Compound, System, Method, Remark, Result
reaction Si2Cl6* → 2 SiCl3* on Ni/Si-terminated NiSi(111) precovered with 7.8 Ni per nm², 1.16 nm² cell, harmonic transition-state theory on r2SCAN+rVV10//rev-vdW-DF2, "the same calculation in rev-vdW-DF2 missed its lab check on clean surfaces' barriers; the path may rise further; only an estimate, as no saddle converged; may be too fast, as any rise to the separated fragments isn't counted", log10 of the reaction probability per incident gas molecule at 300 °C 0.0
reaction Rh(cod)(Cp)* → Rh(cyclo[CCH2CH2CHCHCH2CH2CH])(Cp)* + H* on Rh(211) precovered with 11.2 H per nm², "1.78 nm² cell, cod: 1,5-cyclooctadiene", harmonic transition-state theory on RPBE//rev-vdW-DF2, "the barrier may be too high, as the path starts above the reactants' lowest state; may be too fast, as any rise to the separated fragments isn't counted", "log10 of the reactive sticking probability at 300 °C, assuming no blocking by the layer -26.1"
"loss of one H atom from adsorbed N2H4 to the Mo(110) surface, leaving NH2NH* and H*, at a C6H6 precoverage of 1.7 per nm²", 1.75 nm² cell, harmonic transition-state theory on r2SCAN+rVV10//rev-vdW-DF2, the same calculation in rev-vdW-DF2 missed its lab check on clean surfaces' barriers; any barrier to entering the layer is left out, "log10 of the reactive sticking probability at 300 °C, assuming no blocking by the layer 0.0"
reaction Al(CH3)3* → Al(CH3)2* + CH3* on Al-terminated γ-TiAl(110) precovered with 8.8 CH3 per nm², 1.37 nm² cell, harmonic transition-state theory on optB88-vdW//rev-vdW-DF2, "the same calculation in rev-vdW-DF2 missed its lab check on clean surfaces' barriers; the layer has a lower arrangement that the search missed; the saddle has no imaginary mode on a rigid slab; the surface itself rearranges; the layer rearranges into a higher form than its reference, and a lower one may exist; the search may have missed a lower arrangement of the layer; may include a further rebuilding of the surface; the layer is metastable; may be too fast, as any rise to the separated fragments isn't counted", "log10 of the reactive sticking probability at 300 °C, assuming no blocking by the layer -25.0"